With PBE0-D3(BJ) on r2SCAN+rVV10 geometries, we obtain for the reaction Si-Si + CH3OH → Si-OCH3 + H-Si of one molecule with one Si-Si bond in hydrogenated amorphous silicon, with 10% H (modelled as H12Si108) (at one 2.47 Å bond picked for a low transition state, with the attacked Si bonded to 4 Si, and the leaving Si to 4 Si at angles of 102°, 104° and 135° to the bond) (remark: a learned potential made the glass; the highest of 3 saddles) a calculated Eg(Γ) at the transition state of 2.00 eV.
With PBE0-D3(BJ) on r2SCAN+rVV10 geometries, we obtain for the reaction Zn-O + NH3 → Zn-NH2 + H-O of one molecule with one Zn-O bond in InGaZnO4 (amorphous) (single representative site, bond length 1.97 Å, nearest neighbors 5 O for the attacked Zn and 1 Zn and 3 In for the leaving O, whose other bonds lie at 92°, 115° and 139° to the breaking bond) (remark: a learned potential made the glass; the attacked bond doesn't fully break) a calculated Eg(Γ) at the transition state of 3.04 eV and a calculated cell bandgap at the Γ point after the reaction of 3.00 eV.
Calculations on the reaction Si-O + H2 → Si-H + H-O of one molecule with one Si-O bond in amorphous SiO2 of low density (at one 1.61 Å bond picked as typical, with the attacked Si bonded to 4 O, and the leaving O to 2 Si at an angle of 146° to the bond) with PBE0-D3(BJ) on r2SCAN+rVV10 geometries (remark: the glass is a bond-switching model; the attacked bond doesn't fully break) yield a calculated Eg(Γ) at the transition state of 7.25 eV and a calculated cell bandgap at the Γ point after the reaction of 7.79 eV.
With r2SCAN+rVV10, we obtain for the reaction Zn-O + HF → Zn-F + H-O of one molecule with one Zn-O bond in Zn2SiO4 (amorphous) (for one 2.04 Å bond chosen for a low-energy transition state, attacked Zn bonded to 5 O, leaving O bonded to 1 Si and 2 Zn at 104° and 125° to that bond) (remark: a learned potential made the glass) a calculated band gap Eg at Γ of the pristine host (no molecule present) of 2.74 eV.
Calculations on the reaction La-O + HCl → La-Cl + H-O of one molecule with one La-O bond in La2Hf2O7 (amorphous) (one representative site: d(La–O) = 2.55 Å, attacked La neighbors 8 O, leaving O neighbors 2 Hf + 2 La, ∠La–O–X = 95°, 99°, 129° from this bond) with PBE0-D3(BJ) on r2SCAN+rVV10 geometries (remark: a learned potential made the glass) yield a calculated band gap Eg at Γ of the pristine host (no molecule present) of 6.05 eV.
Calculations on the reaction Si-O + HCl → Si-Cl + H-O of one molecule with one Si-O bond in Al2SiO5 (amorphous) (local geometry of one site picked for a low-energy final state: 1.61 Å bond from the attacked Si (4 O ligands) to the leaving O (bound to 1 Si and 1 Al, 113° apart)) with r2SCAN+rVV10 (remark: a learned potential made the glass; the molecule splits at another bond first) yield a calculated cell bandgap at the Γ point after the reaction of 4.18 eV.
Calculations on the reaction B-O + CH3OH → B-OCH3 + H-O of one molecule with one B-O bond in BPSG (Si28B6P4O75 model, Si:B:P = 14:3:2) (at one 1.37 Å bond between the attacked B (bonded to 3 O) and the leaving O (bonded to 1 B and 1 Si, bond angle 125°), selected for its low transition state) with PBE0-D3(BJ) on r2SCAN+rVV10 geometries (remark: the glass is a bond-switching model) yield a calculated band gap Eg at Γ of the pristine host (no molecule present) of 7.73 eV, a calculated Eg (supercell, Γ, pre-reaction complex) of 7.74 eV, a calculated Eg(Γ) at the transition state of 7.80 eV and a calculated cell bandgap at the Γ point after the reaction of 7.47 eV.
With r2SCAN+rVV10, we obtain for the reaction Si-O + NH3 → Si-NH2 + H-O of one molecule with one Si-O bond in amorphous HfSiO4 (at one 1.59 Å bond picked for a low transition state, with the attacked Si bonded to 4 O, and the leaving O to 1 Si and 1 Hf at an angle of 117° to the bond) (remark: a learned potential made the glass) a calculated band gap Eg at Γ of the pristine host (no molecule present) of 4.79 eV and a calculated Eg (supercell, Γ, pre-reaction complex) of 4.90 eV.
Calculations on the reaction Ge-Ge + NH3 → Ge-NH2 + H-Ge of one molecule with one Ge-Ge bond in GeSe (amorphous) (attack on Ge bonded to 2 Se and 1 Ge at one representative 2.64 Å bond, displacing Ge bonded to 2 Se and 2 Ge at 109°, 111° and 131° to the breaking bond) with r2SCAN+rVV10 (remark: a learned potential made the glass) yield a calculated band gap Eg at Γ of the pristine host (no molecule present) of 1.00 eV, a calculated Eg (supercell, Γ, pre-reaction complex) of 0.93 eV, a calculated Eg(Γ) at the transition state of 0.90 eV and a calculated cell bandgap at the Γ point after the reaction of 0.92 eV.
Calculations on the reaction W-O + H2O → W-OH + H-O of one molecule with one W-O bond in WO3 (amorphous) (one representative site, d(W–O) = 1.94 Å, ∠W–O–W = 121°, attacked W bound to 6 O, leaving O to 2 W) with PBE0-D3(BJ) on r2SCAN+rVV10 geometries (remark: a learned potential made the glass; its cells are open ones, with large voids; the highest of 2 saddles; a higher saddle may lie on the way) yield a calculated Eg(Γ) at the transition state of 4.36 eV.
Calculations on the reaction Hf-N + H2 → Hf-H + H-N of one molecule with one Hf-N bond in Hf2Si2O5N2 (amorphous) (for one representative 2.46 Å Hf–N bond, attacked Hf coordinated by 5 O and 3 N, leaving N by 1 Si and 3 Hf, at 94°, 94° and 127° to the breaking bond) with PBE0-D3(BJ) on r2SCAN+rVV10 geometries (remark: a learned potential made the glass) yield a calculated band gap Eg at Γ of the pristine host (no molecule present) of 5.32 eV, a calculated Eg (supercell, Γ, pre-reaction complex) of 5.27 eV and a calculated cell bandgap at the Γ point after the reaction of 5.10 eV.
With PBE0-D3(BJ) on r2SCAN+rVV10 geometries, we obtain for the reaction Si-N + HBr → Si-Br + H-N of one molecule with one Si-N bond in Si4O5N2 (amorphous) (one representative 1.73 Å bond, attacked Si coordinated by 2 O and 2 N, leaving N by 3 Si at 123° and 125° to that bond) (remark: a learned potential made the glass) a calculated band gap Eg at Γ of the pristine host (no molecule present) of 6.07 eV and a calculated Eg (supercell, Γ, pre-reaction complex) of 6.14 eV.
Calculations on the reaction Zn-O + HF → Zn-F + H-O of one molecule with one Zn-O bond in ZnSnO3 (amorphous) (at one 2 Å bond picked for a low transition state and for a low product, with the attacked Zn bonded to 4 O, and the leaving O to 1 Zn and 2 Sn at angles of 102° and 117° to the bond) with PBE0-D3(BJ) on r2SCAN+rVV10 geometries (remark: a learned potential made the glass; the molecule falls apart with no barrier; the attacked bond doesn't fully break) yield a calculated cell bandgap at the Γ point after the reaction of 3.31 eV.
Calculations on the reaction Si-H + H2 → Si-H + H2 of one molecule with one Si-H bond in silicon-rich hydrogenated amorphous silicon nitride (SiN:H) with 13% H (modelled as Si52N56H16) (at one 1.48 Å bond picked for a low product, with the attacked Si bonded to 2 H and 2 N, and the leaving H to 1 Si) with PBE0-D3(BJ) on r2SCAN+rVV10 geometries (remark: the glass is a bond-switching model) yield a calculated band gap Eg at Γ of the pristine host (no molecule present) of 3.99 eV, a calculated Eg (supercell, Γ, pre-reaction complex) of 3.97 eV, a calculated Eg(Γ) at the transition state of 3.93 eV and a calculated cell bandgap at the Γ point after the reaction of 3.99 eV.
Calculations on the reaction P=O + H2 → P(H)-OH of one molecule with one P=O bond in glassy phosphosilicate network of composition Si32P4O74 with 0.125 P atoms per Si (at one 1.46 Å P=O bond of the attacked PO4 unit, selected for low transition-state energy, the doubly bonded O bound to 1 P) with r2SCAN+rVV10 (remark: the glass is a bond-switching model; the highest of 2 saddles) yield a calculated Eg(Γ) at the transition state of 5.28 eV.
Calculations on the reaction S-S + H2O → S-OH + H-S of one molecule with one S-S bond in GeS2 (amorphous) (at a single 2.06 Å bond chosen to give a low transition state, with the attacked S bonded to 1 S and 1 Ge and the departing S bonded to 1 S and 1 Ge at 106° to the bond) with PBE0-D3(BJ) on r2SCAN+rVV10 geometries (remark: a learned potential made the glass) yield a calculated band gap Eg at Γ of the pristine host (no molecule present) of 2.79 eV, a calculated Eg (supercell, Γ, pre-reaction complex) of 2.84 eV, a calculated Eg(Γ) at the transition state of 2.59 eV and a calculated cell bandgap at the Γ point after the reaction of 2.87 eV.